[r²SCAN on HSE06 geometries] Hf1 O2 (Pca21), nearest-neighbor Ti_Hf–V_O pair, charge -1, spin 1/2, on the O site with 4 Hf at a mean 2.18 Å, about C1 symmetry, nucleus: Hf with 6 O at 2.04 to 2.21 Å, 3.35 Å from the atom with the most spin (remark: the electron may be partly the host's own): Voronoi spin population of the atom = 0.029 electrons
[PBEsol on HSE06 geometries] 4H-SiC (P63mc), Rh_i, 4H polytype, charge +1, spin 1, about C3v symmetry, nucleus: Si with 4 C at 1.86 to 1.95 Å and 1 Rh at 2.57 Å, 2.57 Å from the atom with the most spin, mean of 3 alike (remark: the ground state is unsure): Voronoi spin population of the atom = 0.012 electrons